Computed values

Q: What does r²SCAN+SOC give for Si substituting for C (next to 4 Ta and 2 W) in Ta5WC6 in C2/m (1 in 18) (remark: doubtful: it includes the strain energy of another functional's geometry)?
A: The substitution energy E_sub is 3.33 eV.

Task: estimate the DFT-PBEsol result for Ni substituting for As (site 1 of 3) in Mo4As3P in Pm (1 in 12).
Answer: substitution energy E_sub 1.44 eV

Task: estimate the SevenNet-0 (machine-learned potential) result for Ge substituting for N in Al2NP in P-4m2 (1 in 8).
Answer: substitution energy E_sub 2.04 eV

Q: What does mBEEF give for the point defect Rh_S in orthorhombic indium monosulfide in Pnnm (substitution level 1/16) (remark: doubtful: it includes the strain energy of another functional's geometry)?
A: The substitution energy E_sub is 3.29 eV.